Calculated properties

Formula	Symmetry	Case	Theory	Remark	Result
amorphous In-Ga-Zn oxide (In:Ga:Zn = 1:4:1)	-	H atom (of a hydroxyl; nearest O at 0.966 and 2.41 Å; its O has Ga at 1.98 Å (which has 5 O), In at 2.29 Å (6 O)) at interstitial H (charge -1; as a hydroxyl; nearest metals Ga at 2.4 Å, Ga at 2.4 Å, Ga at 2.5 Å, In at 2.6 Å and Ga at 2.8 Å)	LAK on r²SCAN geometries	such values missed their lab check, which had only other elements; a learned potential made the glass; metals trap two of the electrons, and in HSE06 such forms are almost never as stable as charge +1; includes a lasting rearrangement of the glass	quadrupole coupling C_Q of ²H 0.303 MHz; field-gradient asymmetry η 0.06
Mo(110) (clean surface)	-	Zn atom (bonded to 2 C, and to 4 Mo of the surface) of intact adsorbed ZnMe2, coverage 0.89 per nm²	r²SCAN ΔSCF on r²SCAN+rVV10 geometries	its lab check passed, but had no case like this; its calibration, in a metal, may not carry over; at best metastable, as a reacted form is lower	core-level Zn 2p3/2 binding energy (from the Fermi level, calibrated to one measured line) 1021.21 eV
HfZrO$_{4}$	Pc	W incorporated on the Hf sublattice neighboring a Hf vacancy, polar orthorhombic phase, Hf and Zr in alternate (001) planes, charge -1, spin 1/2, about C1 symmetry, nucleus: Hf with 7 O at 2.02 to 2.29 Å, 3.26 Å from the atom with the most spin	DD-PBE0 on HSE06 geometries	this charge is never the stable one	net spin on the atom (in its Voronoi cell) -0.002 electrons
amorphous In-Ga oxide (In:Ga = 1:2)	-	Ga atom (bonded to 4 O; 3.12 Å from the defect) at interstitial H (charge -1; as a hydroxyl; nearest metals Ga at 2.4 Å, In at 2.7 Å, Ga at 2.8 Å, Ga at 3.1 Å and Ga at 3.2 Å)	r²SCAN	such values missed their lab check; a learned potential made the glass; metals trap two of the electrons, and in HSE06 such forms are almost never as stable as charge +1; includes a lasting rearrangement of the glass	quadrupole coupling C_Q of ⁷¹Ga -28.8 MHz; field-gradient asymmetry η 0.84
ZB GaAs	-	N incorporated on the As sublattice neighboring an As vacancy, net spin 0 μB at charge +3 and 1 μB at charge +2	HISS	one charge is never the lowest (negative U); other motions may carry the capture; such barriers missed their lab check, and real ones can be far lower	Marcus capture barrier (electron capture at charge +3) 0.49 eV
LaCl$_{3}$(10$\bar{1}$0) surface	-	reaction La* + N2H4(g) → La(N2H4)* at a top La atom (originally bonded to 8 Cl), 1.96 nm² cell	RPBE//r²SCAN+rVV10	not checked against measurements	reaction energy of the ligand's uptake -0.64 eV
hydroxylated MgO(111) surface with 13.1 bridging OH groups per nm²	-	C atom (in C5H5MgO3; bonded to H, 2 C and Mg) of the adsorbed product of the step O-Mg(C5H5)* + O3 → O-Mg(C5H5O3)* (earlier: MgCp2 binds at O-H and loses Cp as CpH), coverage 1.09 per nm²	r²SCAN on r²SCAN+rVV10 geometries	the product may have lower forms	Bader charge of C (ground state) -0.37 e; Bader charge of C (with the core hole, counting its charge) -1.22 e; adsorbate's gain of Bader electrons with the core hole (which overstates the charge transfer) 0.10
Ga-Zn-O in the amorphous phase (Ga:Zn at. ratio 2:1)	-	O atom (bonded to 2 Ga and 2 Zn at 1.85 to 2.24 Å), defect-free, quenched sample 5	r²SCAN	such values missed their lab check; a learned potential made the glass	quadrupole coupling C_Q of ¹⁷O 2.68 MHz; field-gradient asymmetry η 0.27
interstitial H in amorphous In-Sn-Zn-O with an In:Sn:Zn atomic ratio of 1:1:1	-	150-atom sample no. 4, Fermi level at the conduction band minimum, against ½H2	HISS	a learned potential made the glass; the activation energy is too high, to judge by measurements on In-Ga-Zn oxides	lowest formation energy plus long-range migration barrier (charge +1) 0.22 eV
CH$_{3}$OH* → CH$_{3}$O* + H* on Ir(111) with 1.9 hfac ligands per nm² preadsorbed	-	1.61 nm² cell, hfac: hexafluoroacetylacetonate	harmonic transition-state theory on optB88-vdW//rev-vdW-DF2	the same calculation in rev-vdW-DF2 missed its lab check on clean surfaces' barriers; the barrier may be too high, as the path starts above the reactants' lowest state	log10 of the forward rate constant in s⁻¹ (200 °C) 3.0; log10 of the forward rate constant in s⁻¹ (300 °C) 4.7; log10 of the forward rate constant in s⁻¹ (400 °C) 5.9; log10 of the backward rate constant in s⁻¹ (300 °C, per site at unit coverages) 7.1
alpha-cristobalite SiO$_{2}$ (101) surface carrying 4.9 × 10¹⁴ single silanols/cm²	-	band of the Si-O stretch of OH bonded to Si (mixed with the bend of OH bonded to Si; motion of the slab's own bonds; 7 modes per cell) at the reacting site before the step O-SiMe3* + WF6 → O-WF5* + SiMe3F (earlier: SiMe3(NMe2) binds at O-H and loses NMe2 as HNMe2), 1.6 nm² cell	r²SCAN+rVV10	not checked against measurements	infrared intensity (per cell, field normal to the surface) 580 km/mol
Ge(100)-(2×1):H,SH with one of each on every dimer and all SH along the same edge of the row	-	Cl atom (in Cl3Ti; bonded to Ti; accepting an H bond from S; one of 3 alike) of the adsorbed product of the step S-H* + TiCl4 → S-TiCl3* + HCl, coverage 0.78 per nm²	r²SCAN ΔSCF on r²SCAN+rVV10 geometries	not checked against measurements; the product may have lower forms; less sure, as electrons probably drifted into a level that the hole pulls down	core-level Cl 2p3/2 binding-energy shift (relative to Cl bonded to Ti in gaseous TiCl4) -1.87 eV; final-state (screening) part of the Cl 2p3/2 shift (relative to Cl bonded to Ti in gaseous TiCl4) -1.67 eV
layered hexagonal (held flat) GaN with Be on 12.5% of the cation sites and Sn on 12.5% of the cation sites	-	stress-free, one quasi-random Ga36Be6Sn6N48 cell	GGA-PBEsol	the same calculation in HSE06 missed its lab check	calculated band gap (counting any defect levels) 0.48 eV
cubic diamond (C)	-	Ga on a lattice site, charge 0, spin 1/2, about C3v symmetry, nucleus: C with 4 C at 1.49 to 1.56 Å, 1.49 Å from the atom with the most spin, mean of 3 alike	PBEsol on HSE06 geometries	-	isotropic ¹³C hyperfine coupling a -6.72 MHz; axial ¹³C hyperfine coupling b (A∥ = a + 2b) 2.63 MHz; net spin on the atom (in its Voronoi cell) 0.016 electrons
OH-functionalized Si(111) surface with one group bonded to each top-layer Si	-	band of the Si-O stretch of OH bonded to Si (5 modes per cell) at the reacting site before the step O-H* + MoO2Cl2 → O-MoO2Cl* + HCl, 1.2 nm² cell	rev-vdW-DF2	an idealized termination	harmonic wavenumber (intensity-weighted mean) 798 cm-1
zinc-blende SiC	-	Rh incorporated on the Si sublattice, 3C polytype, charge -1, spin 1, about Cs symmetry, nucleus: Si with 4 C at 1.87 to 1.90 Å, 3.08 Å from the atom with the most spin, mean of 2 alike	r²SCAN on HSE06 geometries	the ground state is unsure	net spin on the atom (in its Voronoi cell) 0.017 electrons